Simulation summary

MACE-MPA-0+D3(BJ) (machine-learned potential) gives Si substituting for As in In2Al2P3As (space group Pm) (1 in 4) a ΔE_sub of 1.38 eV.